With HSE06, we obtain for Zn on Si's site next to interstitial O in diamond cubic Si (Fd-3m) (charge -1, spin 1/2, about Cs symmetry, nucleus: Si with 3 Si at 2.33 to 2.36 Å and 1 Zn at 2.36 Å, 3.46 Å from the atom with the most spin) (remark: the isotropic part lacks core polarization) an isotropic ²⁹Si hyperfine coupling a of -127 MHz and an axial ²⁹Si hyperfine coupling b (A∥ = a + 2b) of -17.7 MHz.